{"compound": "Ni(CO)3_ad on the NiAl(110) facet terminated by both Al and Ni and already bearing Al(CH3) at a surface density of 5.3 nm⁻²", "system": "0.94 nm² cell", "method": "rev-vdW-DF2", "shortest bond from adsorbate Ni to surface Ni [Å]": 2.51, "shortest bond from adsorbate Ni to surface Al [Å]": 2.63, "shortest bond from adsorbate C to surface Ni [Å]": 1.83, "longest Ni-C bond length within the adsorbate [Å]": 1.99, "longest C-O bond length within the adsorbate [Å]": 1.18}